Q: What does DFT (r2SCAN) give for Ru at the Σ3 (112)[1-10] symmetric tilt grain boundary in fcc Ir (substituting for Ir 0.5 Å from the boundary plane, one solute atom per 0.72 nm²) (remark: this method missed its lab check)?
A: The solute segregation energy, referenced to a substitutional site in bulk Ir (negative values favour segregation) is 0.18 eV.